Simulation summary

Cu3Ba2P in Pmm2, orthorhombic (in the Ba2Pd3P lattice) was studied in GGA-PBEsol, where its electron-phonon mass enhancement parameter λ equals 0.325 and its conduction-electron mean free path at 300 K equals 6.439 nm.

Within HSE, ScAlN2 in R-3m (+3% biaxial strain in the (0001) plane, other dimensions held) is found to have a calculated minimum direct band gap of 2.888 eV.